{"formula": "InGaS2", "sg": "P-3m1", "case": "on the lattice of InGaSe2", "xc": "hybrid DFT (HSE06)", "computed band gap [eV]": 1.4}
{"formula": "CdSb-type zinc monoantimonide", "case": "uniaxial [100] strain of +1%", "xc": "hybrid DFT (HSE06)", "computed band gap [eV]": 0.6, "lab value": "unstrained ZnSb (Pbca): band gap = 0.56 eV (298 K, from conductivity slope or optical absorption edge, not stated which)"}
{"formula": "TlGaTi₂S₆", "sg": "Pmm2, #25", "xc": "HSE03", "computed band gap [eV]": 0.8}
{"formula": "ordered Ba₀.₅Sr₀.₅ZrO₃", "sg": "Pmm2, #25", "xc": "hybrid DFT (HSE06)", "remark": "doubtful: the cell's symmetry or starting geometry may have kept it from a lower structure", "computed band gap [eV]": 4.8}
{"formula": "InAlPAs", "sg": "Pmm2", "xc": "revPBE", "computed band gap [eV]": 1.0}
{"formula": "GaScO₃", "sg": "R3c, #161", "case": "cell parameters taken from GaAlO₃", "xc": "HSEsol", "computed band gap [eV]": 7.3}
{"formula": "TaAl", "sg": "R3̄m, #166", "xc": "DFT (r2SCAN)", "computed band gap [eV]": 0.0, "lab value": "TaAl (phase not stated): band gap = 0 eV (metallic, no gap)"}
{"formula": "ordered CdSe₀.₅Te₀.₅", "sg": "R3m, #160", "xc": "GW (G0W0@PBE)", "computed band gap [eV]": 0.9}
{"formula": "LiBiO₃ (lithium bismuthate)", "sg": "R3̄c, #167", "case": "cell parameters taken from LiNbO₃", "xc": "WC", "computed band gap [eV]": 1.3, "lab value": "unstrained LiBiO3 (Pccn): band gap = 1.63 eV"}
{"formula": "β-sodium disulfide", "sg": "P6₃/mmc, #194", "case": "+1% isotropic strain within the (0001) plane", "xc": "GW (G0W0@PBEsol)", "computed band gap [eV]": 2.9}
{"formula": "ordered Al₀.₆₂₅In₀.₁₂₅Ga₀.₂₅Sb₀.₂₅As₀.₇₅", "sg": "Pm, #6", "case": "uniaxial [010] strain of -1%", "xc": "HSEsol", "computed band gap [eV]": 1.3}
{"formula": "NaBiF₂I₂", "sg": "P4mm, #99", "xc": "PBE0", "computed band gap [eV]": 2.9}
{"formula": "YCu₂GaO₄", "sg": "P3̄m1, #164", "xc": "GW (G0W0@PBE)", "computed band gap [eV]": 1.7}
{"formula": "ordered HfW₀.₅Mo₁.₅N₃", "sg": "P3m1, #156", "xc": "vdW-DF2", "computed band gap [eV]": 0.0}
{"formula": "KFeSe2", "sg": "C2/c", "xc": "hybrid DFT (HSE06)", "computed band gap [eV]": 1.9}
{"formula": "LuBi₂O₄Cl", "sg": "P4/mmm, #123", "xc": "hybrid DFT (HSE06)", "computed band gap [eV]": 2.5}
{"formula": "NbWMoSi₆", "sg": "Fmm2, #42", "case": "+2.4% isotropic strain within the (001) plane", "xc": "DFT (PBEsol)", "computed band gap [eV]": 0.0}
{"formula": "ordered Ga₀.₅Al₀.₅P₀.₃₇₅As₀.₆₂₅", "sg": "Pm, #6", "xc": "HSEsol", "computed band gap [eV]": 1.8}
{"formula": "Ti2NbS2Se4", "sg": "P3m1", "xc": "DFT (PBE)", "computed band gap [eV]": 0.0}
{"formula": "InAl2As2Sb", "sg": "Imm2", "xc": "GW (G0W0@PBEsol)", "computed band gap [eV]": 1.2}
{"formula": "PbSnAs₂", "sg": "R3m, #160", "case": "+1.6% equibiaxial strain in (0001), other strain components zero", "xc": "PBE+D3(BJ)", "computed band gap [eV]": 0.0}
{"formula": "TaMoSe₄", "sg": "Cm, #8", "case": "+2% isotropic strain within the (100) plane", "xc": "r²SCAN+rVV10", "computed band gap [eV]": 0.0}
{"formula": "Pt₂CuIn", "sg": "P4/mmm, #123", "case": "uniaxial strain ∥ [100]: +2%, transverse dimensions constant", "xc": "PW91", "computed band gap [eV]": 0.0}
{"formula": "SrHfS3", "sg": "P4mm", "xc": "TPSS", "computed band gap [eV]": 0.8}